First-principles data

Formula	Symmetry	Functional	Remark	Total energy with respect to the I4/mcm structure [meV per atom]
cubic perovskite LaScO3	Pm-3m	PBEsol	-	150.2
LaAlO$_3$	#194	PBE	doubtful: it includes the strain energy of another functional's geometry	220.4
SrRuO$_3$	#74	r2SCAN	doubtful: it includes the strain energy of another functional's geometry	-2.62
geikielite (MgTiO$_3$)	#148	PBE	-	-254.9
cubic SrHfO$_3$	#221	r2SCAN	doubtful: it includes the strain energy of another functional's geometry	26.57
Al$_2$Cu	#123	LDA (VWN)	doubtful: it includes the strain energy of another functional's geometry	138.5